## OsTaB (Pmma, no. 51)
r²SCAN results
density: 17.25 g/cm3
energy relative to competing phases: 9 meV per atom
cohesive energy per atom: 8.02 eV/atom
D(E$_F$): 0.45 per eV per atom